compound, space group, system, functional, result, observed
Mn2SiGe, P21, -, PBE, lattice constant a 4.610 Å; lattice constant b 4.608 Å; lattice constant c 4.614 Å; density 7.137 g/cm³; mean distance to the nearest neighbour 2.327 Å; β of the conventional cell 90.77 °, -
V2W5N7, Amm2, "carbon dopant on a nitrogen site (site 7 of 7), dopant: C, 7.14%", PBE, lattice constant a 2.818 Å; lattice constant b 2.855 Å; lattice constant c 34.43 Å; mean distance from the doped site to its 6 nearest neighbours 2.181 Å; change in volume per atom 0.058 %, -
ordered In0.5Ga0.5S, -, "lead dopant on a gallium site in a sheet, site fraction 1/9", r²SCAN, lattice constant a 3.771 Å; height between the outermost atoms 5.184 Å; mean distance from the doped site to its 4 nearest neighbours 2.816 Å; change in area per atom 2.188 %, -
SrPd2As2, I4/mmm, "tin dopant on an arsenic site, site fraction 1/10", r²SCAN, lattice constant a 4.434 Å; lattice constant c 10.34 Å; mean distance from the doped site to its 5 nearest neighbours 2.699 Å; change in volume per atom 2.017 %, -
ordered Ta0.75Nb0.25N, Pmm2, -, PBE, lattice constant a 2.953 Å; lattice constant b 5.789 Å; lattice constant c 5.115 Å, -
KNaH2S2, Pm, -, r²SCAN, lattice constant a 4.149 Å; lattice constant b 4.773 Å; lattice constant c 6.308 Å; density 1.734 g/cm³; mean distance to the nearest neighbour 1.841 Å; mean distance from S to its nearest neighbour 1.345 Å, -
ordered Ge0.125Si0.875, P1, -, PBEsol, lattice constant a 3.867 Å; lattice constant b 6.696 Å; lattice constant c 6.697 Å, -
In5GaAs6, Pm, "selenium dopant on an arsenic site (site 4 of 6), dopant: Se, 16.7%", PBE, lattice constant a 7.575 Å; lattice constant b 4.384 Å; lattice constant c 10.67 Å; mean distance from the doped site to its 4 nearest neighbours 2.776 Å; change in volume per atom 3.051 %, -
BaSrZr2O6, I-42m, -, r²SCAN, lattice constant a 5.850 Å; lattice constant c 8.408 Å, -
Ga3AlP4, Pmm2, -, PBEsol, lattice constant a 3.850 Å; lattice constant b 7.701 Å; lattice constant c 5.444 Å, -
Cd2Zn2S3Se, Cm, -, PBEsol, lattice constant a 14.86 Å; lattice constant b 3.986 Å; lattice constant c 6.905 Å, -
MgGa2O4, R3m, -, PBEsol, lattice constant a 5.898 Å; lattice constant c 14.39 Å; density 5.232 g/cm³; mean distance to the nearest neighbour 1.936 Å; mean distance from Mg to its 4 nearest neighbours 1.995 Å, "MgGa2O4 (spinel, Fd-3m): density = 5.298 g/cm³ (X-ray density)"